We ran DFT (r2SCAN) on F bound to the Ni vacancy in dinickel silicide (Ni2Si) (Pnma, no. 62) (minimum-energy V_Ni site, F neighbors: 1 Si) and found that its shortest F-Si distance is 1.70 Å and its distance of F from the nearest ideal Ni site (a vacated one) is 0.68 Å.
We ran DFT (r2SCAN) on interstitial F at the (011) twin boundary in MnP-type NiSi (3.01 solute atoms per nm²) and found that its shortest F-Si distance is 1.63 Å, its shortest F-Ni distance is 2.06 Å, its Bader charge of the F solute is -0.92 e and its expansion normal to the boundary, relative to the clean one is 0.55 Å.